DFT results

## amorphous SiSnO4 on Ge
dielectric-dependent PBE0 results
remark: a learned potential made the glass; this method failed its lab check
calculated gate dielectric bandgap: 5.559 eV

## film of gallium (010) on rutile-type iridium oxide (110)
r²SCAN+rVV10 results
interlayer distance at the interface: 1.28 angstrom